At the GGA-PBEsol level, a neutral missing Ta atom in Ta2NbB6 (P-31m) (periodic cell with 27 atoms) shows a density of states within about 0.4 eV of the Fermi energy of 0.230 states/eV per atom.

At the GGA-PBEsol level, a Si atom occupying an As lattice site in Rb2KAs (P63/mmc) (1 in every 8 substituted) shows a density of states within about 0.4 eV of the Fermi energy of 0.622 states/eV per atom.

At the HSE level, a Si atom occupying a Pd lattice site in kotulskite (palladium monotelluride) (1 in every 16 substituted) shows a density of states within about 0.4 eV of the Fermi energy of 0.445 states/eV per atom.

According to HSE, an O atom occupying a N lattice site in CrNbCN (P4/mmm) (1 in every 8 substituted) has a density of states within about 0.4 eV of the Fermi energy of 0.259 states/eV per atom, a total magnetic moment per cell of 0.000 μB and a maximum local spin moment of 2.919 μB.

At the BLYP level, Cd substituting for In in Ti3Ir4In (P4/mmm) (1 in 4) shows a density of states within about 0.4 eV of the Fermi energy of 0.668 states/eV per atom.

According to SG4, Si substituting for Al (3-fold site) in RhAl3 (P63/mmc) (1 in 24) has a density of states within about 0.4 eV of the Fermi energy of 0.260 states/eV per atom.

According to GGA-PBEsol, a Ni atom occupying a Co lattice site (next to 5 Co, 1 Ru and 8 Si) in RuCo4Si5 (P4/mmm) (1 in every 16 substituted) has a density of states within about 0.4 eV of the Fermi energy of 0.646 states/eV per atom.

At the GGA-PBEsol level, C14 TiCr2 (P63/mmc) shows a density of states within about 0.4 eV of the Fermi energy of 0.754 states/eV per atom.